1. B adatom on the Si-terminated PtSi(011) surface, axes b < a < c, 1.3 B atoms/nm², most stable site: rev-vdW-DF2 (remark: metastable, as a structure with a displaced host atom lies lower) largest displacement of a host atom 0.17 Å, strain energy of the host lattice 0.23 eV
2. O adatom on Ru(0001), the most weakly bound atom of an adsorbed layer of 10.5 O atoms/nm² (6 per cell), with the others left on the surface, most stable site: rev-vdW-DF2 largest displacement of a host atom (in the cell, from all its O atoms together) 0.14 Å, strain energy of the host lattice (in the cell, from all its O atoms together) 0.59 eV
3. subsurface F_i at the N-terminated ε-TaN(10-11) surface, 1.2 F atoms/nm², most stable site up to 2.15 Å deep: rev-vdW-DF2 (remark: metastable, as a structure with a displaced host atom lies lower) largest displacement of a host atom 0.24 Å, strain energy of the host lattice 0.89 eV
4. P adatom on the Al-terminated NiAl(100) surface, 1.5 P atoms/nm², most stable site: rev-vdW-DF2 largest displacement of a host atom 0.13 Å, strain energy of the host lattice 0.04 eV
5. atomic F on the Si/Ti-terminated Ti5Si3(0001) surface, the most weakly bound atom of an adsorbed layer of 10.4 F atoms/nm² (5 per cell), with the others left on the surface, most stable site: rev-vdW-DF2 (remark: metastable, as a structure with one of the layer's atoms under the surface lies lower) largest displacement of a host atom (in the cell, from all its F atoms together) 0.67 Å, strain energy of the host lattice (in the cell, from all its F atoms together) 1.89 eV
6. the transition state for diffusion of N into the stepped Ir(211) surface, the most weakly bound atom of an adsorbed layer of 9.6 N atoms/nm² (7 per cell), with the others left on the surface, between its most stable site on the surface and that up to 2.15 Å deep: rev-vdW-DF2 largest displacement of a host atom (in the cell, from all its N atoms together) 1.42 Å, strain energy of the host lattice (in the cell, from all its N atoms together) 4.28 eV
7. subsurface interstitial B in the TiN(100) slab, 1.4 B atoms/nm², most stable site up to 2.15 Å deep: rev-vdW-DF2 largest displacement of a host atom 1.19 Å, strain energy of the host lattice 4.63 eV
8. subsurface interstitial C under the Al-terminated γ-TiAl(110) surface, indices of the four-atom cell, 1.5 C atoms/nm², most stable site up to 2.15 Å deep: rev-vdW-DF2 largest displacement of a host atom 0.17 Å, strain energy of the host lattice 0.15 eV
9. atomic H on the Mo/Si-terminated tetragonal MoSi2(110) surface, 1.9 H atoms/nm², most stable site: rev-vdW-DF2 largest displacement of a host atom 0.04 Å, strain energy of the host lattice 0.02 eV